Computed values

We ran r2SCAN+D3(BJ) on V$_{Zr}^{0}$ (next to 3 Hf, 12 Zn and 1 Zr) in ordered Hf$_{0.25}$Zr$_{0.75}$Zn$_{2}$ (P3m1) (36-site supercell, all Δμ = 0 relative to the elemental phases) and found that its defect formation energy is 2.02 eV.
When V$_{Zn}^{0}$ (site 3 of 5) in La$_{2}$Zn$_{7}$Ga (P$\bar{4}$m2) (30-site supercell, all Δμ = 0 relative to the elemental phases) is calculated with optPBE-vdW (remark: doubtful: it includes the strain energy of another functional's geometry), the defect formation energy is 0.79 eV.
When Mo$_{Ta}^{0}$ (site 1 of 2) in Ta$_{2}$MoAlN$_{2}$ (P4/nmm) (48-site supercell, all Δμ = 0 relative to the elemental phases) is calculated with PET-MAD-S 1.6 (machine-learned potential), the defect formation energy is 1.51 eV.
We ran PET-OMAD-S (machine-learned potential) on a neutral Ga vacancy (site 1 of 4) in Ti3Ga5 (Pmmm) (32-atom cell, Ga-rich) and found that its defect formation energy is 1.07 eV.
When Ba$_{i}^{0}$ in Ba$_{4}$Ni (Fdd2) (Ni-rich limit, 30-atom supercell) is calculated with r2SCAN meta-GGA, the defect formation energy is 1.33 eV.
When B$_{i}^{0}$ in BaPtCu (P$\bar{6}$m2) (24-site supercell, all Δμ = 0 relative to the elemental phases) is calculated with r2SCAN meta-GGA, the defect formation energy is 1.20 eV.
When V$_{Nb}^{0}$ (11-fold site) in Nb$_{5}$Ga$_{2}$Sb (I4/mcm) (32-site supercell, all Δμ = 0 relative to the elemental phases) is calculated with SOGGA (remark: doubtful: it includes the strain energy of another functional's geometry), the defect formation energy is 3.10 eV.
We ran MS-B86bl on C$_{N}^{0}$ in a sheet of NiCuC$_{4}$N$_{4}$ (20-site supercell, all Δμ = 0 relative to the elemental phases) (remark: doubtful: it includes the strain energy of another functional's geometry) and found that its defect formation energy is 3.71 eV.
When V$_{Pd}^{0}$ in PdCuGaO$_{4}$ (Imma) (28-site supercell, all Δμ = 0 relative to the elemental phases) is calculated with GGA-PBEsol, the defect formation energy is 2.49 eV.
We ran OFR2 on H$_{i}^{0}$ in GeSi$_{3}$C$_{3}$Sn (P3m1) (48-site supercell, all Δμ = 0 relative to the elemental phases) (remark: doubtful: it includes the strain energy of another functional's geometry) and found that its defect formation energy is 0.26 eV.
We ran GGA-PBEsol on V$_{Hf}^{0}$ (site 2 of 3) in Hf$_{5}$Ga$_{6}$ (Cmmm) (Hf-rich limit, 44-atom supercell) and found that its defect formation energy is 3.28 eV.
When V$_{Co}^{0}$ in FeCo$_{2}$PtNi$_{4}$ (Pmmm) (32-site supercell, all Δμ = 0 relative to the elemental phases) is calculated with SevenNet-0 (machine-learned potential), the defect formation energy is 0.93 eV.
When a neutral Lu vacancy in LuNbN2 (P63/mmc) (32-atom cell, from the pure elements) is calculated with GGA-PBEsol, the defect formation energy is 4.82 eV.
When a neutral Ru vacancy in TaRuCoGa (F-43m) (32-atom cell, from the pure elements) is calculated with GGA-PBEsol, the defect formation energy is 1.09 eV.
When a neutral Al vacancy (next to 10 Al and 2 Au) in AuAl7 (Fm-3m) (64-atom cell, Au-rich) is calculated with r2SCAN-L (remark: doubtful: it includes the strain energy of another functional's geometry), the defect formation energy is 0.30 eV.
When Be$_{i}^{0}$ in BaBe$_{2}$N$_{2}$ (I4/mcm) (30-site supercell, all Δμ = 0 relative to the elemental phases) is calculated with r2SCAN meta-GGA, the defect formation energy is 2.94 eV.
When Ga$_{i}^{0}$ in La$_{2}$Pd$_{3}$Ga$_{4}$Sn (P$\bar{4}$m2) (30-site supercell, all Δμ = 0 relative to the elemental phases) is calculated with r2SCAN meta-GGA, the defect formation energy is 0.93 eV.
When O$_{i}^{0}$ in ZrMoAl$_{6}$ (P4/mmm) (32-site supercell, all Δμ = 0 relative to the elemental phases) is calculated with HSE06 hybrid DFT (remark: doubtful: it includes the strain energy of another functional's geometry), the defect formation energy is -1.51 eV.
We ran DFT-LDA on Zn$_{Zr}^{0}$ in ZrRh$_{3}$Zn$_{2}$ (P$\bar{3}$m1) (36-site supercell, all Δμ = 0 relative to the elemental phases) (remark: doubtful: it includes the strain energy of another functional's geometry) and found that its defect formation energy is 1.87 eV.
When a neutral S interstitial in SrSnS3 (Cmcm) (30-atom cell, from the pure elements) is calculated with r2SCAN meta-GGA, the defect formation energy is 1.52 eV.
When Xe$_{i}^{0}$ in I (P2/c) (32-site supercell, all Δμ = 0 relative to the elemental phases) is calculated with HSE06+D3(BJ) (remark: doubtful: it includes the strain energy of another functional's geometry), the defect formation energy is 1.51 eV.
When V$_{Br}^{0}$ in CsInBr$_{3}$ (R$\bar{3}$) (30-site supercell, all Δμ = 0 relative to the elemental phases) is calculated with HSE06 hybrid DFT (remark: doubtful: it includes the strain energy of another functional's geometry), the defect formation energy is 2.20 eV.
When V$_{Sn}^{0}$ in ordered YCuGe$_{0.5}$Sn$_{0.5}$ (P3m1) (24-site supercell, all Δμ = 0 relative to the elemental phases) is calculated with HSE06 hybrid DFT (remark: doubtful: it includes the strain energy of another functional's geometry), the defect formation energy is 3.20 eV.
We ran DFT-LDA on a neutral Y interstitial in YNi3Zn2 (Cmmm) (36-atom cell, from the pure elements) (remark: doubtful: it includes the strain energy of another functional's geometry) and found that its defect formation energy is 2.20 eV.